- Rb2GeBr3Cl2I (Cm), Cm order with 50% unlike pairs: GGA-PBEsol volume 32 Å^3/atom
- BeHg3S4 (P-43m): GGA-PBEsol (remark: doubtful) ε∞ (isotropic average) 9.902, long-wavelength index of refraction (isotropic average) 3.147